First-principles data

formula & case & theory & remark & result \\
\hline
a Si dangling bond (backed by three O) with added S near the interface of SiO2 on Si(110) & 4.3 Å into the amorphous SiO2 from interface 2 & DFT-r2SCAN & one site in one model; a lower structure may be missing; the same calculation in HSE06 missed its lab check & Et − Ev (0/-1), Si 0.31 eV \\
Si vacancy near the Si₄O₅N₂/Si(001) interface & depth 0.6 Å in Si (interface 2), 2 O + 2 Si coordination & HISS & one site in one model; one charge is only metastable; includes a wider rearrangement of the stack; the carrier is trapped on other atoms nearby; the same calculation in HSE06 missed its lab check & Et − Ev (+1/0), Si -0.16 eV \\